{"formula": "Ba4BiI5", "sg": "Immm", "xc": "PET-OMat-S+D3(BJ) (machine-learned potential)", "bulk modulus [GPa]": 18}
{"formula": "Sr4PbS5", "sg": "I4/m", "xc": "PET-MAD-S 1.6 (machine-learned potential)", "bulk modulus [GPa]": 53}